Computed values

NbMo₁₅ (Pm-3m, #221), point defect Va_Mo⁰ (site 3 of 4), 32-atom cell, Mo-rich by PET-OMat-S (machine-learned potential) → E_f 3.21 eV
TaRuCo (P6₃/mmc, #194), point defect Va_Co⁰, 36-atom cell, from the pure elements by MACE-MPA-0 (machine-learned potential) → E_f 1.12 eV
monoclinic lutetium oxide (C2/m, #12), point defect Liᵢ⁰, 30-atom cell, Lu-rich by r2SCAN+SOC (remark: doubtful: it includes the strain energy of another functional's geometry) → E_f 2.27 eV
Au₄In₃Sb (I4/mmm, #139), point defect Au_Sb⁰, 32-atom cell, from the pure elements by DFT (PBEsol) (remark: doubtful) → E_f 0.70 eV
Sc₄Zn₃Si (R-3m, #166), point defect Va_Zn⁰ (next to 8 Sc and 6 Zn), 32-atom cell, from the pure elements by PET-MAD-S 1.6 (machine-learned potential) → E_f 1.74 eV
Al₄CN₂O (I-42m, #121), point defect Va_O⁰, 40-atom cell, from the pure elements by r2SCAN meta-GGA → E_f 6.92 eV
Hf₂Sn₂S₅Te₃ (Cm, #8), point defect Snᵢ⁰, 36-atom cell, from the pure elements by MACE-MPA-0 (machine-learned potential) → E_f -0.31 eV
Li₂BaCaP₂ (P-3m1, #164), point defect Va_Ca⁰, 54-atom cell, from the pure elements by r2SCAN meta-GGA → E_f 3.29 eV
ordered Ta₀.₅Nb₁.₅C (Pmn2₁, #31), point defect Va_Nb⁰ (site 1 of 3), 24-atom cell, from the pure elements by DFT-LDA (remark: doubtful: it includes the strain energy of another functional's geometry) → E_f 5.40 eV
Mg₂Ir₃Zn₃ (Amm2, #38), point defect Va_Zn⁰ (12-fold site), 24-atom cell, from the pure elements by r2SCAN-L (remark: doubtful: it includes the strain energy of another functional's geometry) → E_f 2.38 eV
ZrCu₂Sn (P6₃/mmc, #194), point defect Hᵢ⁰, 32-atom cell, from the pure elements by SOGGA (remark: doubtful: it includes the strain energy of another functional's geometry) → E_f 0.46 eV
cobalt antimonate (P-31m, #162), point defect Co_Sb⁰, 27-atom cell, from the pure elements by r2SCAN meta-GGA (remark: not the ground state) → E_f 2.96 eV
NaBa₃Ru₂O₉ (P-3m1, #164), point defect Naᵢ⁰, 30-atom cell, from the pure elements by r2SCAN meta-GGA → E_f 0.74 eV
VSe₂H, point defect Va_H⁰ in a sheet, 48-atom cell, from the pure elements by HSE06 hybrid DFT (remark: doubtful: it includes the strain energy of another functional's geometry) → E_f -0.23 eV
Pd5Se8 (I-4m2), neutral Se interstitial, 26-atom cell, Pd-rich by r2SCAN meta-GGA → E_f 1.10 eV
Rh₅Ni₂ (I4/mmm, #139), point defect Ni_Rh⁰ (site 3 of 3), 35-atom cell, Rh-rich by r2SCAN meta-GGA → E_f -0.02 eV
CaLaY2Ru (P4/mmm), neutral Ca-on-La antisite, 30-atom cell, from the pure elements by HSE06 hybrid DFT (remark: doubtful: it includes the strain energy of another functional's geometry) → E_f 0.28 eV
In2SbBi (I-42d), neutral In vacancy, 32-atom cell, from the pure elements by TPSS (remark: doubtful: it includes the strain energy of another functional's geometry) → E_f 1.31 eV
NiAu₂In (P4/mmm, #123), point defect Va_Ni⁰, 32-atom cell, from the pure elements by SevenNet-l3i5 (machine-learned potential) → E_f 0.07 eV
Pd7Cu (Fm-3m), neutral Pd vacancy (next to 12 Pd), 32-atom cell, Pd-rich by TM (remark: doubtful: it includes the strain energy of another functional's geometry) → E_f 1.71 eV
Ni2SnSb (P-6m2), neutral Sn vacancy, 32-atom cell, from the pure elements by DFT (PBEsol) → E_f 2.82 eV
Mg₅Sc₄ (I4/mmm, #139), point defect Va_Mg⁰ (next to 8 Mg and 4 Sc), 27-atom cell, Sc-rich by DFT (PBEsol) → E_f 0.98 eV
V3CrSnTe8 (R3m), neutral Te vacancy (next to 1 Sn and 3 V), 26-atom cell, from the pure elements by SevenNet-0 (machine-learned potential) → E_f 1.21 eV
Y2ScN3 (Cmc21), neutral Cu interstitial, 36-atom cell, from the pure elements by mBEEF (remark: doubtful: it includes the strain energy of another functional's geometry) → E_f 3.32 eV
YScIn₂N₄ (P2/m, #10), point defect Va_In⁰ (site 1 of 2), 32-atom cell, from the pure elements by r2SCAN meta-GGA → E_f 5.74 eV
ordered ScAs₀.₅Sb₀.₅ (P6₃/mmc, #194), point defect As_Sb⁰, 32-atom cell, from the pure elements by HSE06 hybrid DFT (remark: doubtful: it includes the strain energy of another functional's geometry) → E_f -0.63 eV
Lu4PtCd (F-43m), neutral Cd interstitial, 24-atom cell, from the pure elements by PET-OMat-S (machine-learned potential) → E_f 1.43 eV
MgLa₂YCo (P4/mmm, #123), point defect Va_Y⁰, 30-atom cell, from the pure elements by SevenNet-l3i5 (machine-learned potential) → E_f 1.44 eV
YPdBC (P4/nmm, #129), point defect B_C⁰, 32-atom cell, from the pure elements by r2SCAN meta-GGA → E_f 1.32 eV
Ti2CuSn (P4/mmm), neutral Ti-on-Sn antisite, 32-atom cell, from the pure elements by DFT (PBEsol) → E_f 1.60 eV
SnSi4C3Ge2 (P3m1), neutral Si-on-C antisite (next to 3 Si and 1 Sn), 30-atom cell, from the pure elements by SCAN (remark: doubtful: it includes the strain energy of another functional's geometry) → E_f -1.08 eV
Cd3ZnS2Se2 (Cmm2), neutral Cd vacancy (site 1 of 2), 32-atom cell, from the pure elements by r2SCAN meta-GGA → E_f 4.04 eV